Calculated properties

Q: What does SevenNet-0 (machine-learned potential) give for NaRb2TlI6 [R-3] (remark: without LO-TO splitting)?
A: The maximum zone-center phonon frequency (no LO-TO splitting) is 105 1/cm.

Q: What does DFT-r2SCAN give for Ru<sub>2</sub>Ir [P-6m2, no. 187] (remark: without LO-TO splitting)?
A: The maximum zone-center phonon frequency (no LO-TO splitting) is 261 1/cm.

Task: estimate the PET-OMat-S (machine-learned potential) result for γ′-TiCo<sub>3</sub> ((110) plane strained biaxially by -2.4%) (remark: without LO-TO splitting).
Answer: maximum zone-center phonon frequency (no LO-TO splitting) 316 1/cm

Q: What does DFT-r2SCAN give for SrPbHf2O6 [Imm2] (+1% uniaxial strain along [001]) (remark: without LO-TO splitting)?
A: The maximum zone-center phonon frequency (no LO-TO splitting) is 806 1/cm.

Task: estimate the DFT-PBEsol result for BaSrTa<sub>2</sub>N<sub>2</sub>S<sub>4</sub> [I4mm, no. 107] (remark: without LO-TO splitting).
Answer: maximum zone-center phonon frequency (no LO-TO splitting) 944 1/cm

Q: What does DFT (LDA) give for YAlO<sub>2</sub>S [P4mm, no. 99] (in the BiAlO<sub>2</sub>S lattice) (remark: without LO-TO splitting)?
A: The maximum zone-center phonon frequency (no LO-TO splitting) is 574 1/cm.

Q: What does DFT-r2SCAN give for Zr<sub>2</sub>PtPdAl<sub>2</sub> [P-6m2, no. 187] (remark: without LO-TO splitting)?
A: The maximum zone-center phonon frequency (no LO-TO splitting) is 317 1/cm.

Q: What does SevenNet-l3i5 (machine-learned potential) give for LaNiAl<sub>4</sub>Ge<sub>2</sub> [R-3m, no. 166] (remark: without LO-TO splitting)?
A: The maximum zone-center phonon frequency (no LO-TO splitting) is 282 1/cm.

Q: What does DFT-HSE06 give for La<sub>6</sub>Al<sub>2</sub>O [Fm-3m, no. 225] (+0.75% [110] uniaxial strain) (remark: without LO-TO splitting)?
A: The maximum zone-center phonon frequency (no LO-TO splitting) is 304 1/cm.

Task: estimate the DFT-PBEsol result for In<sub>3</sub>Ga<sub>2</sub>AlP<sub>6</sub> [P-4m2, no. 115] (remark: without LO-TO splitting).
Answer: maximum zone-center phonon frequency (no LO-TO splitting) 428 1/cm

Q: What does MACE-MPA-0 (machine-learned potential) give for MnRuAs4 [P2/m] (remark: without LO-TO splitting)?
A: The maximum zone-center phonon frequency (no LO-TO splitting) is 236 1/cm.

Q: What does rVV10 give for TlSnI3 [R-3] (remark: without LO-TO splitting)?
A: The maximum zone-center phonon frequency (no LO-TO splitting) is 109 1/cm.

Q: What does DFT-r2SCAN give for SrLuCuS<sub>3</sub> [Cmcm, no. 63] (remark: without LO-TO splitting)?
A: The maximum zone-center phonon frequency (no LO-TO splitting) is 309 1/cm.

Task: estimate the DFT-PBEsol result for Mg5SSeTe3 [R3m] (-1.6% uniaxial strain along [0001]) (remark: without LO-TO splitting).
Answer: maximum zone-center phonon frequency (no LO-TO splitting) 368 1/cm

Q: What does DFT-r2SCAN give for Ta<sub>2</sub>Mn<sub>3</sub>Si [R-3m, no. 166] (remark: without LO-TO splitting)?
A: The maximum zone-center phonon frequency (no LO-TO splitting) is 493 1/cm.

Q: What does DFT-r2SCAN give for MgLa2SiO6 [R-3] (remark: without LO-TO splitting)?
A: The maximum zone-center phonon frequency (no LO-TO splitting) is 772 1/cm.

Q: What does DFT-r2SCAN give for MnBeZn<sub>2</sub>O<sub>4</sub> [I-42m, no. 121] (remark: without LO-TO splitting)?
A: The maximum zone-center phonon frequency (no LO-TO splitting) is 664 1/cm.

Task: estimate the DFT-r2SCAN result for Zn<sub>5</sub>Cu<sub>4</sub> [I4/mmm, no. 139] (at p = 4 GPa) (remark: without LO-TO splitting).
Answer: maximum zone-center phonon frequency (no LO-TO splitting) 215 1/cm

Task: estimate the DFT (LDA) result for SiSSe [Ima2, no. 46] (at p = 8 GPa) (remark: without LO-TO splitting).
Answer: maximum zone-center phonon frequency (no LO-TO splitting) 600 1/cm

Task: estimate the DFT-r2SCAN result for LaAgSi [I4<sub>1</sub>md, no. 109] (in the LaZnSi lattice) (remark: without LO-TO splitting).
Answer: maximum zone-center phonon frequency (no LO-TO splitting) 329 1/cm

Q: What does DFT-PBEsol give for ScTe (scandium monotelluride) [P6<sub>3</sub>/mmc, no. 194] ((0001) plane strained biaxially by -0.8%) (remark: without LO-TO splitting)?
A: The maximum zone-center phonon frequency (no LO-TO splitting) is 234 1/cm.

Q: What does MACE-MPA-0 (machine-learned potential) give for TlScF<sub>6</sub> [R-3, no. 148] (at p = 15 GPa) (remark: without LO-TO splitting)?
A: The maximum zone-center phonon frequency (no LO-TO splitting) is 601 1/cm.

Task: estimate the DFT-PBEsol result for LaMgAg [I4/mmm, no. 139] (remark: without LO-TO splitting).
Answer: maximum zone-center phonon frequency (no LO-TO splitting) 264 1/cm

Q: What does DFT-r2SCAN give for HfTiNbAu [P4mm, no. 99] (remark: without LO-TO splitting)?
A: The maximum zone-center phonon frequency (no LO-TO splitting) is 241 1/cm.

Q: What does DFT-PBEsol give for RuPd2NiGe2 [P-4m2] (+1.5% uniaxial strain along [001]) (remark: without LO-TO splitting)?
A: The maximum zone-center phonon frequency (no LO-TO splitting) is 280 1/cm.

Task: estimate the DFT-PBEsol result for Pb<sub>3</sub>SnO [Pm-3m, no. 221] (remark: without LO-TO splitting).
Answer: maximum zone-center phonon frequency (no LO-TO splitting) 107 1/cm

Task: estimate the r2SCAN+D3(BJ)-ATM result for Ga<sub>3</sub>YN<sub>4</sub> [R3m, no. 160] (remark: without LO-TO splitting).
Answer: maximum zone-center phonon frequency (no LO-TO splitting) 745 1/cm

Task: estimate the PET-OMAD-S (machine-learned potential) result for MgRhZnGa [F-43m, no. 216] (remark: without LO-TO splitting).
Answer: maximum zone-center phonon frequency (no LO-TO splitting) 294 1/cm

Q: What does DFT-PBEsol give for CaGe [Cmcm] (+1.5% biaxial strain in the (001) plane) (remark: without LO-TO splitting)?
A: The maximum zone-center phonon frequency (no LO-TO splitting) is 218 1/cm.

Task: estimate the PET-OMat-S (machine-learned potential) result for SnHg<sub>2</sub>ZnTe<sub>4</sub> [R3m, no. 160] (remark: without LO-TO splitting).
Answer: maximum zone-center phonon frequency (no LO-TO splitting) 154 1/cm

Task: estimate the r2SCAN+D3(BJ) result for 2H-chromium disulfide ([11-20]–[0001] shear strain: +1.8%) (remark: without LO-TO splitting).
Answer: maximum zone-center phonon frequency (no LO-TO splitting) 523 1/cm

Task: estimate the DFT-PBEsol result for Lu<sub>4</sub>Ti<sub>2</sub>MgZnN<sub>2</sub> [I4/mmm, no. 139] (in the Sc<sub>4</sub>Ti<sub>2</sub>MgZnN<sub>2</sub> lattice) (remark: without LO-TO splitting).
Answer: maximum zone-center phonon frequency (no LO-TO splitting) 615 1/cm